Task: estimate the HSE06 result for Cs₂NdTbTe₄ in Pmma (remark: 4f levels left out).
Answer: theoretical band-gap energy 2.0 eV